compound & space group & case & method & remark & isotropic ¹¹⁵In hyperfine coupling a [MHz] & axial ¹¹⁵In hyperfine coupling b (A∥ = a + 2b) [MHz] \\
\hline
cubic indium sesquioxide & - & nitrogen–fluorine complex (N$_{O}$–F$_{O}$), charge +1, spin 1/2, about C1 symmetry, nucleus: In with 5 O at 2.13 to 2.26 Å and 1 N at 2.20 Å, 2.2 Å from the atom with the most spin & r2SCAN on HSE06 geometries & the isotropic part lacks core polarization & -153 & -3.75 \\
indium gallium zinc oxide & P2/m & vacancy–nitrogen complex (V$_{O}$–N$_{O}$), Ga and Zn ordered in rows, charge 0, spin 1/2, on the O site with 2 Ga and 2 Zn at a mean 1.99 Å and the O site with 2 Ga and 2 Zn at a mean 2.03 Å, about C1 symmetry, nucleus: In with 6 O at 2.14 to 2.22 Å, 3.6 Å from the atom with the most spin & DFT-HSE06 & this charge is never the stable one; the isotropic part lacks core polarization & 68.2 & 1.85 \\